Calculated properties

NbCrPt14 [P-1] was studied in r2SCAN, where its calculated E_gap equals 0.0 eV.

Within r2SCAN, a neutral Co vacancy (VCo) (next to 4 Co, 4 Rh and 4 W) in Co3Rh3WTi [P-4m2] (32-atom cell) is found to have a DOS near EF (about ±0.4 eV) of 0.800 states/eV per atom.

Within HSE12s, Si substituting for Al (site 1 of 3) in AgAl5 [P-3m1] (1 in 20) is found to have a DOS near EF (about ±0.4 eV) of 0.343 states/eV per atom.

Within HSE06+D3, a sheet of Sn2PtS6 [R-3] (2 layers) is found to have a cleaving energy of 0.2 J m-2.

Within r2SCAN, AuAgRb2H6 [I4/mmm] (remark: doubtful) is found to have a CBM effective mass of 0.84 mₑ.

Within r2SCAN+rVV10+SOC, the (110) facet of CuAuSi [F-43m] (4.0 Å film) is found to have a work function Φ of 4.7 eV.

Ge substituting for Si (next to 1 Ni, 1 Si and 7 Zr) in Zr3NiSi3 [C2/m] (8.33% Ge) was studied in PBEsol, where its DOS near EF (about ±0.4 eV) equals 0.496 states/eV per atom.

Within r2SCAN, Cl substituting for Te in Cu2CdSnSe2Te2 [Fmm2] (1 in 8) is found to have an a-axis lattice constant of 8.396 Å, a b of 8.496 Å, a lattice parameter c of 12.13 Å, an average distance from the dopant site to its 4 nearest neighbors of 2.681 Å and a lattice volume change on a per-atom basis of -1.131 %.

A neutral In vacancy (site 2 of 2) in MnIn2HfO6 [R3] (40-atom cell) was studied in MVS, where its calculated energy of the lowest unoccupied state relative to the highest occupied state equals 0.226 eV.

Within PBEsol, a thin (001)-oriented layer of SnGaMn (about 12 Å thick, with Ge for the outermost Sn) is found to have a DOS near EF (about ±0.2 eV) of 0.762 states/eV per atom, an electron spin polarization in an energy window around EF of 16.98 % and a max. atomic spin moment ms of 2.755 μB.

The (001) surface of V4Rh [C2/m] (15.7 Å film) was studied in HSE06 (remark: doubtful: it includes the strain energy of another functional's geometry), where its surface formation energy equals 3.0 J m-2.

Within r2SCAN, a neutral Zr vacancy (VZr) in zirconium [Fm-3m] (27-atom cell) is found to have a DOS near EF (about ±0.4 eV) of 1.359 states/eV per atom.

Within PBEsol, the (10-10) surface of Ti5Si [R32] (7.2 Å film) is found to have a DOS near EF (about ±0.2 eV) of 1.368 states/eV per atom.

CdHgZn2Te4 [Pm] was studied in PET-MAD-S 1.6 (machine-learned potential), where its K0 equals 42 GPa.

Within BLYP+D3, Bi4Sb2Se9 [C2/m] (remark: doubtful: it includes the strain energy of another functional's geometry) is found to have an energy relative to the composition-weighted average of Bi2Se3 and Sb2Se3 in their P-3m1 forms of -0.673 meV/atom.

Within r2SCAN, the (010) facet of Zn3Cd2S4Se [Imm2] (7.9 Å film) is found to have a conduction band minimum below the vacuum level of 3.8 eV.